{"compound": "Ga2AlB2P5", "space_group": "R3m", "method": "DFT (r2SCAN)", "mean electron effective mass [electron masses]": 0.43}
{"compound": "Cs2MgClI3", "space_group": "Immm", "method": "mBJ", "mean electron effective mass [electron masses]": 0.59}
{"compound": "CsZnCoH6", "space_group": "P312", "method": "DFT (r2SCAN)", "mean electron effective mass [electron masses]": 0.89}
{"compound": "CO2", "space_group": "No. 60", "method": "HSE06+D3", "mean electron effective mass [electron masses]": 0.71}
{"compound": "Mg2CdZnS4", "space_group": "No. 8", "method": "DFT (r2SCAN)", "mean electron effective mass [electron masses]": 0.22}
{"compound": "dolomite CaMgC2O6", "space_group": "R-3", "system": "+0.8% uniaxial strain along [11-20]", "method": "DFT (r2SCAN)", "remark": "doubtful: two programs disagree under PBEsol", "mean electron effective mass [electron masses]": 1.66}
{"compound": "Sr2CaSe3", "space_group": "No. 63", "system": "shear strain of +1.12% between the [001] and [010] directions", "method": "hybrid DFT (HSE06)", "remark": "doubtful", "mean electron effective mass [electron masses]": 0.53}
{"compound": "Na2NbVS4", "space_group": "P-6m2", "method": "DFT (PBEsol)", "mean electron effective mass [electron masses]": 0.85}
{"compound": "CSe2", "space_group": "P42/mnm", "method": "PBEsol+D3", "remark": "doubtful: it relaxed to a cell whose proportions differ from the given one's by over 8%", "mean electron effective mass [electron masses]": 0.82}
{"compound": "CuCN", "space_group": "P6mm", "system": "+2.4% biaxial strain in the (11-20) plane, other dimensions held", "method": "DFT (r2SCAN)", "remark": "doubtful", "mean electron effective mass [electron masses]": 0.38}
{"compound": "S", "space_group": "No. 63", "system": "at 4.5 GPa", "method": "HSE06+D3", "mean electron effective mass [electron masses]": 0.48}
{"compound": "cubic BaTiO3", "system": "at 8 GPa", "method": "optB88-vdW", "mean electron effective mass [electron masses]": 0.55, "lab value": "BaTiO3 (P4mm): electron mass 6.5 m_e (n-type)"}